Calculated properties

* monoclinic FeNiSb₄ (space group P2₁/c): DFT-r2SCAN average energy of a set of vacancies 1.82 eV